First-principles data

r2SCAN run on BaCaAs2 (space group P-6m2), (11-20) surface plane, 14.2 Å slab finished: electron work function = 2.69 eV
PBEsol run on Ag3Cu, (110) film, about 8 Å thick ({100} on the underlying cubic axes), with Zn for the outermost Ag finished: electron work function = 4.30 eV
r2SCAN run on Pt2GeBi (space group Pbcm), (010) surface plane, 10.9 Å slab finished: electron work function = 4.39 eV
r2SCAN+SOC run on Ca2Pd4AgSb3 (space group P-4m2) (remark: doubtful: it includes the strain energy of another functional's geometry) finished: formation energy per atom = -0.71 eV atom⁻¹
r2SCAN+SOC run on Ta6MoC7 (space group C2/m), vanadium on the tantalum site (site 1 of 3), 1 in every 18 substituted finished: electronic density of states near the Fermi level (within about 0.4 eV) = 0.328 states/eV per atom
LDA run on Hf2CuSi4 (space group Cmcm), (001) surface plane, 3.6 Å slab finished: calculated electronic band gap = 0.00 eV
HSE06+D3(BJ) run on Pt5Se7STe2 (space group P-1), pair in the close arrangement (remark: doubtful: it includes the strain energy of another functional's geometry) finished: binding energy Eb of the defect pair (negative for attraction) = -0.026 eV
r2SCAN+SOC run on HfZrTa2Si2 (space group I4mm), (100) surface, 7.6 Å film (remark: doubtful: it includes the strain energy of another functional's geometry) finished: surface energy per unit area = 2.60 J/m²
r2SCAN run on YAgS2 (space group P3m1), zinc on the silver site (Zn_Ag), 1 in every 9 substituted finished: a-axis length = 4.016 angstrom, lattice constant c = 6.615 angstrom, average bond length at the dopant site (4 nearest neighbors) = 2.392 angstrom, relative change in mean atomic volume = -1.112 %
r2SCAN run on Ca2Cu3AlGe4 (space group P-4m2), neutral Cu-on-Ge antisite (site 1 of 3), 30-atom cell (remark: doubtful: the result may have an error that comes from the set-up or the analysis) finished: average outward breathing displacement of the defect's nearest neighbours = 0.035 angstrom
HISS run on BaBiS2F (space group P4/nmm), (101) surface plane, 11.8 Å slab finished: calculated electronic band gap = 1.07 eV
OFR2 run on ZnTe, phosphorus on the zinc site (P_Zn), 1 in every 16 substituted finished: calculated widest gap in the density of states around EF = 1.142 eV, calculated E_gap (HOMO-LUMO) = 0.000 eV; vs lab value: undoped ZnTe (F-43m): band gap 2.2 eV (approximate)